Crystal	Space group	Theory	Alloy formation enthalpy from the P-4 parent compounds Zn<sub>2</sub>Cd<sub>2</sub>SSeTe<sub>2</sub> and Mg<sub>2</sub>Zn<sub>2</sub>SSeTe<sub>2</sub> [meV/atom]
triclinic MgZn<sub>4</sub>Cd<sub>3</sub>S<sub>2</sub>Se<sub>2</sub>Te<sub>4</sub>	P1	DFT-HSE06	-0.019